DFT results

mBJ run on K2RbTlCd2Si2S8 (P222) (remark: doubtful) finished: average electron effective mass = 0.60 m0
optPBE-vdW run on (0001) gold surface (R-3m), 7.1 Å thin film finished: DOS near E_F (about ±0.2 eV) = 0.323 states/eV per atom
HSE06 hybrid DFT run on ordered PtS0.5Se0.5 (P-4m2) finished: calculated largest E_g near the Fermi energy = 1.370 eV, calculated E_gap (HOMO-LUMO) = 1.370 eV
HSEsol run on PdZrMoSe6 (Cm) finished: DOS near E_F (about ±0.4 eV) = 0.170 states/eV per atom
v2-sregTM run on YAlN2 (Pna21), Pb substituting for Y, 1 in 8 finished: total spin magnetic moment of the cell = 0.998 μB, maximum site-projected spin moment = 0.194 μB
DFT (PBEsol) run on Cd3HgSe4 (Pmn21) finished: E_f = -0.47 eV per atom
rev-vdW-DF2 run on (100) Nb2W8Mo surface (C2/m), 15.6 Å thin film (remark: doubtful: it includes the strain energy of another functional's geometry) finished: specific surface energy = 3.65 J m⁻²
OFR2 run on Ca2IrPt3Al4 (P-4m2) finished: DOS near E_F (about ±0.4 eV) = 0.410 states/eV per atom
r2SCAN meta-GGA run on SrB2PtO6 (R-3, rhombohedral), B-site Zn, substituted fraction x = 1/8 finished: total spin magnetic moment of the cell = 1 μB, maximum site-projected spin moment = 0.167 μB
SevenNet-l3i5 (machine-learned potential) run on (100) BaNiGa3 surface (I4mm), 8.8 Å thin film finished: specific surface energy = 0.51 J m⁻²
PET-OMAD-S (machine-learned potential) run on InGaAsSb (Pmm2), neutral In-on-Ga antisite (InGa) (site 3 of 3), 24-atom supercell, elemental reference states finished: E_form = 0.14 eV
optB86b-vdW run on (11-20) wurtzite manganese monotelluride surface (P63mc), 4.4 Å thin film (remark: not the ground state; doubtful: it includes the strain energy of another functional's geometry) finished: specific surface energy = 0.45 J m⁻²
r2SCAN meta-GGA run on (100) BaIrRhB2 surface (I-4m2), 5.8 Å thin film finished: work function φ = 3.79 eV
DFT (PBEsol) run on (110) V3Ru surface (Fm-3m), 8.4 Å thin film finished: specific surface energy = 3.10 J m⁻²
vdW-DF3-opt1 run on IrPtGe (F-43m), neutral interstitial Pt (Pt_i), 24-atom supercell, elemental reference states finished: E_form = 2.19 eV
r2SCAN meta-GGA run on Zr2VFe3 (P63/mmc), (10-10) surface, 4.3 Å film (remark: doubtful) finished: specific surface energy = 2.21 J m⁻²